Simulation summary

Within r2SCAN+rVV10, Pb2GaCl7 (space group Cmc21) is found to have a formation energy from the elements of -1.42 eV per atom.